Computed values

We ran DFT (r2SCAN) on amorphous Si55Ca28Zr17 oxide (remark: a learned potential made the glass) and found that its zero-frequency dielectric constant is 9.15.
We ran DFT (r2SCAN) on amorphous In69Sn16Ga15 oxide (remark: a learned potential made the glass) and found that its zero-frequency dielectric constant is 16.4.
When amorphous 56.2Ta2O5–31.2SiO2–12.5TiO2 (mol%) is calculated with DFT (r2SCAN) (remark: a learned potential made the glass), the zero-frequency dielectric constant is 14.4.
We ran DFT (r2SCAN) on amorphous Al37Zr33La19Sc11 oxide (remark: a learned potential made the glass) and found that its zero-frequency dielectric constant is 17.9.
When amorphous Hf61Y39 oxynitride with 22% N is calculated with DFT (r2SCAN) (remark: a learned potential made the glass), the zero-frequency dielectric constant is 21.4.
When amorphous Hf85Al15 oxynitride with 13% N is calculated with DFT (r2SCAN) (remark: a learned potential made the glass), the zero-frequency dielectric constant is 20.7.
When amorphous 68SiO2–32ZnO (mol%) is calculated with DFT (r2SCAN) (remark: a learned potential made the glass), the zero-frequency dielectric constant is 5.62.
We ran DFT (r2SCAN) on amorphous Sb20Sn15Se65 (remark: a learned potential made the glass) and found that its zero-frequency dielectric constant is 24.7.